Calculated properties

Q: What does r2SCAN give for ZrGe2O6 in Cm?
A: The min. optical phonon freq. at Γ (imag. as negative) is 72.06 1/cm, the average electronic part of the relative permittivity is 4.162 and the zero-frequency electronic refractive index (directional average) is 2.040.